First-principles data

Q: What does r²SCAN give for B on Al's site at the Al core of the perfect 60° dislocation in AlAs (F-43m) (Burgers vector 1/2⟨110⟩, line along ⟨110⟩, glide plane (111), core structure: glide set, with a 5/7 ring and a single period, one defect per 16.1 Å of line)?
A: The distance between B and its closest neighboring atom at the core, charge 0 is 2.03 Å, the Löwdin atomic charge of B at the dislocation core (defect charge state 0) is -0.33 e, the separation between the most favourable binding site and the centre of the dislocation core in charge state 0 is 1.1 Å and the excess Voronoi volume, in the undecorated dislocation core, of the lowest-energy site for defect charge 0 is 18.6 %.

Q: What does harmonic transition-state theory on r2SCAN+rVV10//rev-vdW-DF2 give for the reaction IrCp(CO)2* → Ir(cyclo[CCHCHCHCH])(CO)2* + H* on Ir(211) precovered with 1.6 (Cp) per nm² (1.82 nm² cell) (remark: the same calculation in rev-vdW-DF2 missed its lab check on clean surfaces' barriers; may be too fast, as any rise to the separated fragments isn't counted)?
A: The log₁₀ of the forward rate constant k_f (s⁻¹) at 200 °C is 9.1, the log₁₀ of the forward rate constant k_f (s⁻¹) at 300 °C is 9.8, the log₁₀ of the forward rate constant k_f (s⁻¹) at 400 °C is 10.3 and the log10 γ (reaction probability per gas-phase collision with the surface, no blocking by the layer, 300 °C) is 0.0.

Task: estimate the RPBE on r2SCAN geometries result for Ir migration by the vacancy mechanism in W (Im-3m) (on W's site, paired with a vacancy of W) (remark: the same calculation in r2SCAN missed its lab check on differences between solutes).
Answer: E_a for diffusion, equilibrium c_v 4.15 eV and activation energy for diffusion with a frozen-in vacancy concentration 0.91 eV

Q: What does r2SCAN-D4//ωB97X-D3(BJ) give for the gas-phase oxidative addition TaHCp2 + N2H4 → TaH(NH2)2Cp2 (remark: the same calculation in ωB97M-V missed its lab check on activation energies; strong spin-orbit coupling is left out)?
A: The enthalpy of the activated complex at 298 K relative to the separated-reactant asymptote (triplet route, elementary step 2 of 2) is 107.7 kJ mol⁻¹.

Task: estimate the rev-vdW-DF2 result for the reaction N2H4* → NH2NH* + H* on Ru(0001) precovered with 1.3 chd per nm² (1.59 nm² cell, chd: 1,3-cyclohexadiene) (remark: this method missed its lab check on clean surfaces' barriers; the search may have missed a lower arrangement of the layer; the clean surface's cell may differ in width).
Answer: transition-state destabilization relative to the clean surface, both energies referenced to the gas (positive = less stable) 0.28 eV

Task: estimate the PBEsol result for the band of the rock of CH2 bonded to two C (mixed with the skeletal bend at Ir bonded to four C and two O; Ir-C stretch of CH bonded to two C and Ir; the 5th highest in wavenumber of 5 such; one mode per cell) at the reacting site after the step O-H* + Ir(EtCp)(cod) → O-Ir(cod)* + EtCpH (cod = 1,5-cyclooctadiene) on hydroxylated α-cristobalite SiO2(101) (single silanols, 4.9 OH/nm²) (cell covering 1.6 square nanometres) (remark: not checked against measurements; another conformer than in r2SCAN+rVV10; the product may have lower forms; less sure, as it couples to atoms that were held).
Answer: surface-normal component of the infrared intensity per cell 1.8 km/mol

Task: estimate the PBEsol on rescaled r2SCAN geometries result for the bound Ar–vacancy pair, with the vacancy on the C site, in cubic TiC (#225) (6 Ti and 12 C around the argon atom) (remark: not checked against measurements; the lowest interstitial has a host atom off its site, which may take a high barrier to reach).
Answer: binding energy of interstitial argon to the vacancy excluding ZPE (positive for attraction) 3.56 eV and trapping energy of interstitial argon at the vacancy (positive if trapping is favourable, including r2SCAN zero-point energy) 3.56 eV

Task: estimate the transition-state theory on PBEsol with r2SCAN+rVV10's prefactor result for a single Ag adatom at a B step (with a triangular microfacet) of Os(0001) (remark: the same calculation in r2SCAN+rVV10 missed its lab check on barriers; only a scale, as the barrier is under 3 kT).
Answer: terrace diffusion hop rate per path at 250 °C 1.4e+11 s⁻¹ and terrace diffusion hop rate per path at 400 °C 2.3e+11 s⁻¹